Computed values

The reaction H2O(g) → OH* + H* (dissociative adsorption) at the two atoms of the upper terrace's last dimer (bare Si and bare Si) on otherwise H-passivated Si(001)-2×1 surface with rebonded SB steps (periodic surface cell, 4.73 nm²) was studied in transition-state theory on HSE06-D3(BJ)//r2SCAN+rVV10 with a ωB97M-V cluster correction (remark: r2SCAN+rVV10 missed its lab check on barriers), where its log10 of the rate constant in s⁻¹ from the adsorbed state at 1000 °C equals 11.9.